Al5Rh [I4/mcm] by HSE06 -> electronic DOS in a window of about ±0.4 eV centered on the Fermi energy 0.260 states/eV per atom
Zn2Sr, (10-11)-cut slab, approx. thickness 14 Å, Eu instead of the outermost Sr by HISS -> magnetization M 1.1 μB per atom
In6NiRh5 [P2/m], Ni_In (q = 0) (next to 6 In, 2 Ni and 6 Rh), 24-site supercell by HSE06 -> electronic DOS in a window of about ±0.4 eV centered on the Fermi energy 0.332 states/eV per atom
PtTiY [P-62m] by mBEEF (remark: doubtful: it includes the strain energy of another functional's geometry) -> ΔHf -0.9 eV per atom
Ga3Zr5 [P6_3/mcm] by PBEsol -> electronic DOS in a window of about ±0.4 eV centered on the Fermi energy 0.970 states/eV per atom
NbPd, (100) film, about 9 Å thick (on the ordered crystal's own axes), with Ta for the outermost Nb by r²SCAN -> electronic DOS in a window of about ±0.2 eV centered on the Fermi energy 0.913 states/eV per atom
Ta4PtNi, (101) film, about 8 Å thick, with Cu for the outermost Ni by PBEsol -> avg. NN distance rNN 2.558 angstrom, thickness d from the bottommost to the topmost atom 6.216 angstrom, minimum distance d_min from a substitution site to any atom in the rest of the slab 2.524 angstrom
Ga2Mo3VC2(11-20) slab [P3m1], 7.5 Å slab by LDA -> workfunction 4.4 eV
WAl2O6(11-20) slab [P-31m], 9.5 Å slab by HSE06 -> ionization potential (IP) 8.6 eV
CrAgBaTe3 [P2_1/m] by AK13 -> maximum spin magnetic moment on a single atom 3.600 μB
Sn4Co(110) slab [Ccce], 10.9 Å slab by LDA -> calculated electronic band gap 0.0 eV
Co2LuY3Mg3 [Pm] by PBEsol -> electronic DOS in a window of about ±0.4 eV centered on the Fermi energy 0.914 states/eV per atom, mixing enthalpy with respect to P2/m Mg3Y4Co2 and P2/m Mg3Lu4Co2 -0.527 meV/atom
GaAlPt4Sc6 [C2/m] by GAM (remark: doubtful: it includes the strain energy of another functional's geometry) -> mixing enthalpy with respect to Immm Sc3Pt2Al and Immm Sc3Pt2Ga -0.873 meV/atom
Al4NP3(11-20) slab [R3m], 5.5 Å slab by LDA -> ionization potential (IP) 5.6 eV
AuSi7C8 [Cm], well-separated dopants by PBEsol -> calculated largest Eg near the Fermi energy 0.866 eV, calculated electronic gap between occupied and empty levels 0.000 eV
VHf2CN2 [P3m1] by PBEsol+DMFT -> largest long-lived d-shell local moment in the paramagnetic state 0.400 μB, highest instantaneous on-site magnetic moment of the d electrons 1.848 μB
Al3Ga3InN7 [R3m], V_N (q = 0) (site 4 of 7), 42-site supercell by SOGGA -> calculated largest Eg near the Fermi energy 1.259 eV, calculated electronic gap between occupied and empty levels 0.000 eV
CaCl2-type PtO2 by SevenNet-0 (machine-learned potential) -> ΔHf -0.5 eV per atom; vs measured: PtO2 (phase not stated): formation enthalpy -134 kJ/mol, or -0.464 eV/atom (298 K)
VTiC [I-4m2] by HSE06 -> electronic DOS in a window of about ±0.2 eV centered on the Fermi energy 0.350 states/eV per atom
Sn3In5 [P4/mmm] by r²SCAN -> ΔHf 0.1 eV per atom
InSb5Te9 [P3m1] by HSE06 (remark: doubtful: it includes the strain energy of another functional's geometry) -> ΔHf -0.2 eV per atom
Li2RuBr6 [P-31m], sheet, 1 layer by HSE06+D3(BJ) -> maximum spin magnetic moment on a single atom 1.637 μB
ZrTaW2C4 [P21/m], (100) surface, 11.9 Å film by r²SCAN -> surface energy σ 3.2 J/m^2
Al4CuPt3Ca2 [P-4m2], Ca_Pt (q = 0) (5-fold site), 30-site supercell by HSE06 -> electronic DOS in a window of about ±0.4 eV centered on the Fermi energy 0.376 states/eV per atom
B27 TiSi, Ag_Ti, site fraction 1/16 by PBEsol -> electronic DOS in a window of about ±0.4 eV centered on the Fermi energy 0.462 states/eV per atom
Al3AuSc2(10-10) slab [P6_3/mmc], 4.6 Å slab by PBEsol -> electronic DOS in a window of about ±0.2 eV centered on the Fermi energy 1.075 states/eV per atom
CrMo2HfN4 [Pm] by PBEsol -> electronic DOS in a window of about ±0.4 eV centered on the Fermi energy 0.409 states/eV per atom, spin polarization near the Fermi level -2.27 %, maximum spin magnetic moment on a single atom 1.774 μB
Pb3Mg2S5 [C2/m] by LAK -> calculated largest Eg near the Fermi energy 0.890 eV, calculated electronic gap between occupied and empty levels 0.890 eV
Zn2PdLaSi [Imm2], In_Si, 20% In doping by optB88-vdW -> electronic DOS in a window of about ±0.4 eV centered on the Fermi energy 0.529 states/eV per atom
Zn3AgBa2 [Fmmm] by r²SCAN -> electronic DOS in a window of about ±0.4 eV centered on the Fermi energy 0.699 states/eV per atom
MgZnGa [P-6m2], (11-20) surface, 13.0 Å film by PET-OMat-S (machine-learned potential) -> surface energy σ 0.7 J/m^2
NbTa2VC4 [R3m] by HSE06 -> calculated electronic band gap 0.0 eV